Calculated properties

[LAK on r2SCAN geometries] amorphous In-Ga-Zn-O (In:Ga:Zn = 5:1:6), O atom (neighbours Zn at 1.94 Å (which has 5 O), In at 2.04 Å (6 O), In at 2.18 Å (4 O); 3.98 Å from the defect) at an O vacancy (charge 0; the missing O was bonded to 2 In, 1 Ga and 1 Zn; nearest metals Ga at 1.6 Å, In at 1.8 Å, Zn at 2.3 Å, In at 2.7 Å and In at 3.5 Å) (remark: such values missed their lab check; a learned potential made the glass): ¹⁷O quadrupole coupling C_Q (eQV_zz/h) = 3.54 MHz, EFG asymmetry parameter η = 0.69
[LAK on r2SCAN geometries] low-density a-InGaZnO4 (ρ = 4.75 g/cm³), O atom (bonded to 2 In and 1 Ga; 3.98 Å from the defect) at an O vacancy (charge +2; the missing O was bonded to 1 In, 1 Ga and 1 Zn; nearest metals In at 2.4 Å, Zn at 2.5 Å, Ga at 3.0 Å, Ga at 3.4 Å and Zn at 3.8 Å) (remark: such values missed their lab check; a learned potential made the glass; includes a lasting rearrangement of the glass): ¹⁷O quadrupole coupling C_Q (eQV_zz/h) = 4.22 MHz
[HSE06 on r2SCAN geometries] In2O3 in the amorphous phase, O atom (bonded to 3 In; 3.37 Å from the defect) at an O vacancy holding one H (charge +1; as H on metal; the missing O was bonded to 4 In; nearest metals In at 2.2 Å, In at 2.2 Å, In at 2.4 Å, In at 2.6 Å and In at 3.6 Å) (remark: such values missed their lab check; a learned potential made the glass; includes a lasting rearrangement of the glass): ¹⁷O quadrupole coupling C_Q (eQV_zz/h) = 3.42 MHz
[r2SCAN] amorphous In-Ga-Zn-O (In:Ga:Zn = 4:1:1), O atom (bonded to 3 In and 1 Zn; 3.09 Å from the defect) at interstitial H (charge -1; as H on metal; nearest metals Zn at 1.6 Å, In at 1.8 Å, In at 3.0 Å, Ga at 3.2 Å and In at 3.2 Å) (remark: such values missed their lab check; a learned potential made the glass; usually not the lowest form at this charge): ¹⁷O quadrupole coupling C_Q (eQV_zz/h) = 4.40 MHz, EFG asymmetry parameter η = 0.60
[r2SCAN] amorphous In-Ga-Zn-O (In:Ga:Zn = 3:1:1), O atom (bonded to 3 In and 1 Zn; 3.82 Å from the defect) at an O vacancy (charge +2; the missing O was bonded to 3 In; nearest metals In at 2.2 Å, In at 2.2 Å, In at 2.7 Å, In at 3.4 Å and In at 3.6 Å) (remark: such values missed their lab check; a learned potential made the glass; includes a lasting rearrangement of the glass): ¹⁷O quadrupole coupling C_Q (eQV_zz/h) = 1.59 MHz, EFG asymmetry parameter η = 0.54
[r2SCAN] amorphous In-Ga-Zn-O (In:Ga:Zn = 2:1:3), O atom (bonded to 3 In and 1 Zn; 3.89 Å from the defect) at an O vacancy holding two H (charge 0; as two H on metals; the missing O was bonded to 1 In and 2 Zn; nearest metals Zn at 2.2 Å, In at 2.2 Å, Zn at 2.4 Å, In at 2.9 Å and Zn at 3.2 Å) (remark: such values missed their lab check; a learned potential made the glass; the sign means little, as η is near 1): ¹⁷O quadrupole coupling C_Q (eQV_zz/h) = 2.50 MHz, EFG asymmetry parameter η = 0.96
[r2SCAN] amorphous In-Ga-O with In:Ga = 1:5, O atom (bonded to 1 In and 2 Ga; 3.77 Å from the defect) at an O vacancy (charge +2; the missing O was bonded to 2 In and 2 Ga; nearest metals Ga at 2.0 Å, In at 2.4 Å, In at 3.0 Å, Ga at 3.1 Å and In at 3.3 Å) (remark: such values missed their lab check; a learned potential made the glass; includes a lasting rearrangement of the glass): ¹⁷O quadrupole coupling C_Q (eQV_zz/h) = 5.40 MHz, EFG asymmetry parameter η = 0.69
[HSE06 on r2SCAN geometries] amorphous In-Ga-Zn oxide (In:Ga:Zn = 2:2:1), O atom (bonded to 2 Ga and 1 Zn at 1.79 to 2.02 Å), defect-free, quenched sample 7 (remark: such values missed their lab check; a learned potential made the glass): ¹⁷O quadrupole coupling C_Q (eQV_zz/h) = 5.48 MHz
[LAK on r2SCAN geometries] amorphous In-Zn oxide (In:Zn = 1:5), O atom (bonded to 4 Zn; 3.39 Å from the defect) at an O vacancy (charge +2; the missing O was bonded to 4 Zn; nearest metals Zn at 1.7 Å, Zn at 2.1 Å, Zn at 2.9 Å, Zn at 2.9 Å and Zn at 3.0 Å) (remark: such values missed their lab check; a learned potential made the glass): ¹⁷O quadrupole coupling C_Q (eQV_zz/h) = -1.75 MHz
[r2SCAN] amorphous In-Ga-Zn-O (In:Ga:Zn = 4:2:3), O atom (bonded to 1 In, 1 Ga and 1 Zn; 3.18 Å from the defect) at interstitial H (charge +1; as a hydroxyl; nearest metals Ga at 2.3 Å, Zn at 2.4 Å, Ga at 2.8 Å, In at 3.1 Å and Zn at 3.2 Å) (remark: such values missed their lab check; a learned potential made the glass): ¹⁷O quadrupole coupling C_Q (eQV_zz/h) = 4.41 MHz, EFG asymmetry parameter η = 0.75
[LAK on r2SCAN geometries] amorphous In-Ga-Zn oxide (In:Ga:Zn = 2:1:2), O atom (bonded to 1 In and 3 Zn; 3.04 Å from the defect) at interstitial H (charge -1; as a hydroxyl; nearest metals Zn at 2.3 Å, In at 2.5 Å, Zn at 2.5 Å, In at 2.6 Å and Ga at 2.7 Å) (remark: such values missed their lab check; a learned potential made the glass; it may ionize in a larger cell; metals trap two of the electrons, and in HSE06 such forms are almost never as stable as charge +1; includes a lasting rearrangement of the glass): ¹⁷O quadrupole coupling C_Q (eQV_zz/h) = 1.72 MHz
[LAK on r2SCAN geometries] amorphous In-Ga-Zn oxide (In:Ga:Zn = 1:1:2), O atom (bonded to 1 Ga and 3 Zn; 3.92 Å from the defect) at an O vacancy holding two H (charge +2; as one H on metal and a hydroxyl; the missing O was bonded to 1 In, 1 Ga and 2 Zn; nearest metals In at 2.0 Å, Zn at 2.2 Å, Zn at 2.4 Å, Ga at 2.6 Å and Zn at 3.5 Å) (remark: such values missed their lab check; a learned potential made the glass; includes a lasting rearrangement of the glass): ¹⁷O quadrupole coupling C_Q (eQV_zz/h) = -2.85 MHz